Simulation summary

PBE0-D3(BJ)/SMD//B3LYP-D4 predicts that the cleavage of the Si–O bond by aqueous OH⁻ in the Si(OSiH3)F2-OSiH3 cluster model of SiO2 (1 M etchant, 3 more waters treated explicitly, associative channel) (remark: this method missed its lab check; the change with temperature is unreliable) has a log10 of the Eyring rate per bond in s⁻¹ (80 °C, 1 mol/L of etchant) of 3.6. transition-state theory on ωB97M-V//r2SCAN+rVV10 predicts that the reaction NH2* + HCOOH → O2CH* + NH3 (surface group's replacement) on beta-Si3N4 (10-10) surface, 4.5 NH2/nm² + 4.5 NH/nm² (1.32 nm² slab cell) (remark: not checked against measurements; a barrierless path may exist) has a log10 of the rate of crossing the barrier in s⁻¹ (from the gas at 1 Torr, per free site, 100 °C) of -2.0, a log10 of the rate of crossing the barrier in s⁻¹ (from the gas at 1 Torr, per free site, 200 °C) of -1.4, a log10 of the rate of crossing the barrier in s⁻¹ (from the gas at 1 Torr, per free site, 300 °C) of -1.1, a log10 of the rate of crossing the barrier in s⁻¹ (from the gas at 1 Torr, per free site, 400 °C) of -0.8, a log10 of the rate constant of crossing the barrier in s⁻¹ (from the adsorbed state, 100 °C) of -1.5 and a log10 of the rate constant of crossing the barrier in s⁻¹ (from the adsorbed state, 200 °C) of 1.4.